First-principles data

Ti3TlN [Pm-3m] by r2SCAN+rVV10 → net moment 0.00 μB per atom
LiInTiS4 [Imma] by DFT (r2SCAN) → volume 20.5 Å³ per atom
CaInBr3 [Cmcm] by r2SCAN+rVV10 → hole mass in the heaviest direction 2.13 mₑ, holes' distance to the next band at their edge 0.90 eV, electrons' least distance to the next band, among the states near their edge 0.74 eV, holes' least distance to the next band, among the states near their edge 0.41 eV, distance from the electrons' edge to the other spin's 0.00 eV, distance from the holes' edge to the other spin's 0.00 eV
YZnGe [P-6m2] by linear response in PBEsol → electron-phonon coupling λ 0.59